DFT results

the product complex of the gas-phase ligand exchange SiBr2(CH3)2 + Al(CH3)3 → SiBr(CH3)3 + Al(CH3)2Br (singlet) was studied in r2SCAN-D4//ωB97X-D3(BJ) (remark: not checked against measurements), where its 298 K enthalpy referenced to the isolated reactants equals -126.5 kJ/mol.

The band of the bend of CH bonded to two C and Ru (the 6th highest in wavenumber of 7 such; 4 modes per cell) at the reacting site after the step RuCp2 → Ru(C5H5)* + C5H5* on Ru(0001) surface with a (2×2) overlayer of O in hcp hollows at 0.25 ML coverage (slab model with a cell area of 1.0 nm²) was studied in rev-vdW-DF2 (remark: not checked against measurements; another conformer than in r2SCAN+rVV10; the product may have lower forms), where its absolute IR intensity A per cell (E-field perpendicular to the surface) equals 0.6 km/mol.

A pair made of Si substituting for Al and an O vacancy in rhombohedral lanthanum aluminate (most stable configuration of each charge state) was studied in HSE06 (remark: rough, as the host's stress is far from linear; the pair may not be bound; the supercell may bias an open shell's anisotropy; not checked against measurements), where its change in defect formation energy at -1.5% volumetric strain under hydrostatic deformation, charge state +2, Fermi level at the VBM equals -63 meV, its change in defect formation energy at +1.5% volumetric strain under hydrostatic deformation, charge state +2, Fermi level at the VBM equals 52 meV, its change in defect formation energy at +2% biaxial strain in the (001) plane for charge state +2, with the Fermi level at the VBM equals 279 meV, its formation enthalpy change of the defect in charge state +2 with uniaxial loading along [100] to -1% strain, preferred orientation, Fermi energy at the valence-band edge equals 132 meV and its formation enthalpy change of the defect in charge state +2 with uniaxial loading along [100] to +1% strain, preferred orientation, Fermi energy at the valence-band edge equals 83 meV.

A pair made of Al substituting for Ca and a Ca vacancy in alpha-calcium fluoride (ground-state configuration along the migration path) was studied in HSE06 (remark: a rival form or path lies close; not checked against measurements), where its relaxation volume (charge state -1, electron reservoir at the VBM) equals 11.1 Å^3 and its V$_{rel}$ (q = -1, E$_F$ = CBM) equals -1.1 Å^3.